Simulation summary

δ-Al3Pd2
functional: r²SCAN
imaginary part of the interband dielectric function at 3 eV: 8.6
imaginary part of the interband dielectric function at 5 eV: 7.2

monoclinic La6SbSi2Te3 (No. 12)
functional: r2SCAN+rVV10
imaginary part of the interband dielectric function at 0.5 eV: 0.36
imaginary part of the interband dielectric function at 0.75 eV: 1.1
imaginary part of the interband dielectric function at 1 eV: 5.9
imaginary part of the interband dielectric function at 1.25 eV: 8.8
imaginary part of the interband dielectric function at 1.5 eV: 9.0
imaginary part of the interband dielectric function at 2 eV: 6.9

PtIrTe6 (R-3)
functional: r2SCAN+rVV10
imaginary part of the interband dielectric function at 3 eV: 19
imaginary part of the interband dielectric function at 5 eV: 6.6

tetragonal Au3Ba2Bi4In (No. 115)
functional: r2SCAN+rVV10
imaginary part of the interband dielectric function at 3 eV: 14
imaginary part of the interband dielectric function at 5 eV: 6.6